DFT results

A thin (100)-oriented layer of Hf2 Ir1 Si2 (slab thickness of about 8 Å, indexed in the ordered cell, Ir atoms nearest the surface replaced with Ni) was studied in HSE06, where its computed band gap equals 0.00 eV.
Within PBEsol, Co1 Ti1 (No. 123) is found to have a volume of 12.7 Å³ per atom.
Within MACE-MPA-0 (machine-learned potential), Bᵢ⁰ in Cu8 Sb1 (No. 139) (supercell of 27 atoms, under copper-rich conditions) is found to have a defect formation energy of 1.50 eV.
inverse Heusler Fe₂CoGe was studied in LDA, where its density of states within about 0.4 eV of the Fermi level equals 0.796 states/eV per atom, its spin polarisation near the Fermi level equals -12.97 % and its largest spin moment on one atom equals 2.585 μB.
V_Al⁰ (next to 4 Al, 2 Ir and 6 Pt) in Al3 Ir1 Pt2 (No. 139) (supercell size: 24 atoms, reference: pure elements) was studied in optB88-vdW (remark: doubtful: it includes the strain energy of another functional's geometry), where its defect formation energy equals 1.27 eV.
Pd9 Sb2 Ta1 (No. 123) was studied in LDA, where its density of states within about 0.4 eV of the Fermi level equals 0.541 states/eV per atom.
Hg1 Mg2 Se2 Te1 (No. 156) was studied in r2SCAN, where its computed band gap equals 0.83 eV.
Within PBEsol, BaPb3SeS3 (I4/mmm) is found to have a hole mass (harmonic mean over directions) of 0.136 m_e.